Simulation summary

Task: estimate the DFT (r2SCAN) result for FeBe3 [P63/mmc].
Answer: volumetric mass density 4.02 g/cm3, decomposition energy ΔE_d (compound minus competing phases) 76 meV/atom, energy of cohesion 4.11 eV/atom and total DOS at the Fermi energy 0.20 per eV per atom

Q: What does r²SCAN+rVV10 give for KNaO [P4/nmm]?
A: The net spin moment is 0.00 μB/atom.

Q: What does diffusion Monte Carlo on cohesion (with LDA's fixed nodes) give for CaTe2O5 [P21/c]?
A: The E_coh (DMC) is 4.05 eV/atom.

Q: What does DFT (r2SCAN) give for hexagonal FeInO3 [P63/mmc]?
A: The largest local moment is 3.68 μB, the magnetization is 0.00 T and the E(lowest non-FM order) − E(FM) is -272 meV per magnetic atom.

Task: estimate the r²SCAN+U result for Ca2MnCrO6 [P21/c] (remark: the magnetic order is undecided).
Answer: largest local moment 2.48 μB, magnetization 0.11 T and E(lowest non-FM order) − E(FM) -29 meV per magnetic atom

Task: estimate the DFT (r2SCAN) result for HfNi3Au2 [Pmn21].
Answer: net spin moment 0.00 μB/atom

Task: estimate the DFT (r2SCAN) result for Cs3Mn2Fe4As6 [Immm].
Answer: average volume per atom 25.2 Å³ per atom

Task: estimate the PBEsol+DMFT at 600 K with a fixed double counting result for Co2TeSe [P-6m2] (double counting: fixed, kelvin: 600).
Answer: DMFT magnetic-ion character of the band-edge states (lesser of the two edge values, 0 if there is no gap or a broad band defines it) 0.0 %

Q: What does DFT (r2SCAN) give for KMo3S3 [P63/m]?
A: The volumetric mass density is 4.68 g/cm3, the decomposition energy ΔE_d (compound minus competing phases) is -85 meV/atom and the energy of cohesion is 4.75 eV/atom.

Q: What does DFT (r2SCAN) give for Hf12Zr3N2 [P-1]?
A: The volumetric mass density is 11.75 g/cm3, the decomposition energy ΔE_d (compound minus competing phases) is 28 meV/atom, the energy of cohesion is 6.54 eV/atom and the total DOS at the Fermi energy is 0.75 per eV per atom.

Task: estimate the hybrid DFT (HSE06) result for KLuTiO4 [P21/m].
Answer: E_form -3.05 eV/atom

Q: What does r²SCAN+U give for RaBaFeWO6 [Cccm]?
A: The average volume per atom is 13.9 Å³ per atom.

Q: What does DFT (r2SCAN) give for Cu2UO2(PO4)2 [C2/m]?
A: The calculated bandgap is 1.75 eV.

Q: What does DFT (r2SCAN) give for K2Pt4B [I4/mmm]?
A: The E_form is -0.28 eV/atom.

Task: estimate the r²SCAN+rVV10 result for CuNb2Se4 [P3m1].
Answer: E_form -0.85 eV/atom

Task: estimate the r²SCAN+rVV10 result for Mn4SnTe2 [P4/nmm].
Answer: E_form -0.28 eV/atom